{"formula": "Si (0001) surface", "sg": "P63/mmc, #194", "case": "hexagonal-diamond structure, 19.0 Å slab, relaxed in the 1×1 cell, cut between atomic planes 2.37 Å apart, for the Si atom 0.71 Å below the outermost atom", "xc": "r²SCAN", "remark": "may depend on the slab's thickness", "outward relaxation relative to the bulk-terminated position [Å]": 0.03, "in-plane displacement from the bulk position [Å]": 0.00, "q_Bader [e]": 0.15, "shortest Si-Si interatomic distance [Å]": 2.322, "atomic magnetic moment [Bohr magnetons]": 0.00}